solid phase of In2I6, molecular crystal, space group P21/c, 2 formula units per primitive cell, hypothetical packing copied from the Ga analogue by rev-vdW-DF2 (remark: the real compound may be bridged, and far less volatile) -> In-I bond length (avg.) 2.792 Å, shortest intermolecular I···I distance 3.98 Å